Simulation summary

CCSD(T)//ωB97X-D3(BJ) gives the gas-phase reaction MoO2Br2 + SiCl(OSiH3)3 → MoO2BrCl + SiBr(OSiH3)3 (second reactant: a molecular model of a chloride; surface modeled: silica) (remark: not checked against measurements) a ΔrH(298 K) of 13.1 kJ/mol.
CCSD(T)//PBE0-D3(BJ) predicts that the gas-phase reaction Ir(MeCp)(chd) → Ir(chd) + MeCp (chd: 1,3-cyclohexadiene) (remark: not checked against measurements) has a ΔrH(298 K) of 524.6 kJ/mol.
ωB97M-V//PBE0-D3(BJ) gives the gas-phase reaction SiMe3(NHMe) → SiHMe3 + HN=CH2 (remark: not checked against measurements) a ΔH_rxn at 298 K of 164.3 kJ/mol, a Gibbs energy change on reaction at 298 K and 1 bar of 121 kJ/mol, a Gibbs energy change on reaction at 500 K and 1 bar of 91 kJ/mol and a Gibbs energy change on reaction at 700 K and 1 bar of 61 kJ/mol.
PBE0-D3(BJ)//ωB97X-D3(BJ) predicts that the gas-phase reaction Al(CH3CH(CH3)O)(CH3)2 + Si(O)(OSiH3)2 → Al(OSi(CH3)(OSiH3)2)(CH3CH(CH3)O)(CH3) (second reactant: a molecular model of a silanone, which is an Si=O; surface modeled: silica) (remark: not checked against measurements; the new group bends back onto the metal, which a surface may not allow) has a ΔrH(298 K) of -373.2 kJ/mol.
r²SCAN-D4//ωB97X-D3(BJ) gives the gas-phase protolysis Cu(Me-amd) + N2H4 → Cu(NH2NH) + HMe-amd (HMe-amd: N,N'-dimethylacetamidine, Me-amd: N,N'-dimethylacetamidinate) (remark: the same calculation in ωB97M-V missed its lab check on transition metals' reaction enthalpies) a ΔrH(298 K) of 47.8 kJ/mol.
ωB97M(2)//PBE0-D3(BJ) gives the gas-phase reaction WO2Cl2 → WOCl2 + O (remark: not checked against measurements; a ground state's spin is unsure) a ΔrH(298 K) of 692.3 kJ/mol.
ωB97M-V//PBE0-D3(BJ) predicts that the gas-phase reaction Hf(CH3)2Cp2 → Hf(CH3)Cp2 + CH3 (remark: not checked against measurements) has a ΔrH(298 K) of 288.7 kJ/mol.
CCSD(T)//ωB97X-D3(BJ) gives the vapor-phase conversion of RhCl(CO)2 and SiH2I2 into RhI(CO)2 and SiH2ClI by exchange of ligands (remark: not checked against measurements) a ΔrH(298 K) of -46.8 kJ/mol.
RPBE//PBE0-D3(BJ) predicts that the gas-phase reaction CoO → Co + O (remark: not checked against measurements) has a ΔrH(298 K) of 450.4 kJ/mol.
rev-vdW-DF2//PBE0-D3(BJ) predicts that the gas-phase reaction Al(N(CH3)2)2Cp → Al(N(CH3)2)Cp + N(CH3)2 (remark: not checked against measurements) has a ΔrH(298 K) of 327.2 kJ/mol.
PBE0-D3(BJ) gives the gas-phase reaction GaMe2(nBu) → GaHMe2 + C4H8 (C4H8: 1-butene) (remark: not checked against measurements) a ΔH_rxn at 298 K of 115.2 kJ/mol and a ΔS(298 K, 1 bar) for the reaction of 168 J/(mol K).
ωB97M-V//ωB97X-D3(BJ) predicts that SiH2Cl2 oxidative addition at the iridium center of Ir(acac)(CO) yielding IrH(SiHCl2)(acac)(CO) in the gas phase (acac: acetylacetonate) (remark: this method missed its lab check on transition metals' reaction enthalpies) has a ΔrH(298 K) of -269.8 kJ/mol, a ΔG of reaction at 100 °C and 1 bar of -205.8 kJ/mol, a ΔG of reaction at 200 °C and 1 bar of -187.7 kJ/mol, a ΔG of reaction at 300 °C and 1 bar of -169.7 kJ/mol and a ΔG of reaction at 400 °C and 1 bar of -151.8 kJ/mol.
CCSD(T)//PBE0-D3(BJ) predicts that the gas-phase reaction TaF4(NHtBu) → TaF4(NH2) + Me2C=CH2 (remark: not checked against measurements) has a ΔH_rxn at 298 K of 68.2 kJ/mol.
ωB97M-V//PBE0-D3(BJ) predicts that the gas-phase reaction Al(C2H5)2(CH3O) → AlH(C2H5)2 + HCHO (remark: not checked against measurements) has a ΔrH(298 K) of 225.0 kJ/mol.
ωB97M(2)//PBE0-D3(BJ) predicts that the gas-phase reaction SbH2(NHMe) → SbH + MeNH2 (remark: not checked against measurements) has a ΔH_rxn at 298 K of 79.1 kJ/mol.
PBE0-D3(BJ) predicts that the gas-phase reaction ZnH2 → Zn + H2 (remark: not checked against measurements) has a ΔH_rxn at 298 K of -6.5 kJ/mol and a ΔS(298 K, 1 bar) for the reaction of 91 J/(mol K).
r²SCAN-D4//ωB97X-D3(BJ) predicts that the vapor-phase conversion of In(CH3)3 and AlH3 into InH(CH3)2 and AlH2(CH3) by exchange of ligands (remark: not checked against measurements) has a ΔrH(298 K) of -28.2 kJ/mol.
PBE0-D3(BJ)//ωB97X-D3(BJ) predicts that the gas-phase insertion WBr5 + SiH2 → W(SiH2Br)Br4 (remark: the same calculation in ωB97M-V missed its lab check on transition metals' reaction enthalpies; strong spin-orbit coupling is left out; the bond is only partly broken in the product) has a ΔrH(298 K) of -275.5 kJ/mol.
PBE0-D3(BJ) predicts that the gas-phase reaction SiMe3(NEt2) + HF → SiMe3F + HNEt2 (remark: not checked against measurements) has a ΔH_rxn at 298 K of -94.6 kJ/mol and a ΔS(298 K, 1 bar) for the reaction of 27 J/(mol K).
r²SCAN-D4//PBE0-D3(BJ) predicts that the gas-phase reaction ZnH(NEtMe) → Zn + HNEtMe (remark: not checked against measurements) has a ΔH_rxn at 298 K of 20.6 kJ/mol.
ωB97M-V//ωB97X-D3(BJ) gives the reaction NbF5(g) + Si2Cl6(g) → Nb(SiCl3)F4(g) + SiCl3F(g) (remark: not checked against measurements) a ΔrH(298 K) of 12.3 kJ/mol, a ΔG of reaction at 100 °C and 1 bar of 6.1 kJ/mol, a ΔG of reaction at 200 °C and 1 bar of 4.1 kJ/mol, a ΔG of reaction at 300 °C and 1 bar of 2.1 kJ/mol and a ΔG of reaction at 400 °C and 1 bar of 0.1 kJ/mol.
ωB97M-V//ωB97X-D3(BJ) predicts that the vapor-phase conversion of SiH2I2 and SiH3N(CH3)2 into SiHI2N(CH3)2 and SiH4 by exchange of ligands (remark: not checked against measurements) has a ΔrH(298 K) of -29.2 kJ/mol, a ΔG of reaction at 100 °C and 1 bar of -20.0 kJ/mol, a ΔG of reaction at 200 °C and 1 bar of -17.0 kJ/mol, a ΔG of reaction at 300 °C and 1 bar of -13.9 kJ/mol and a ΔG of reaction at 400 °C and 1 bar of -10.7 kJ/mol.
rev-vdW-DF2//PBE0-D3(BJ) predicts that the gas-phase reaction SiHBr3 → SiHBr2 + Br (remark: not checked against measurements) has a ΔrH(298 K) of 360.4 kJ/mol.
ωB97M-V//PBE0-D3(BJ) predicts that the gas-phase reaction SnEt4 + NH3 → SnEt3(NH2) + C2H6 (remark: not checked against measurements) has a ΔH_rxn at 298 K of -23.3 kJ/mol, a Gibbs energy change on reaction at 298 K and 1 bar of -30 kJ/mol, a Gibbs energy change on reaction at 500 K and 1 bar of -35 kJ/mol and a Gibbs energy change on reaction at 700 K and 1 bar of -40 kJ/mol.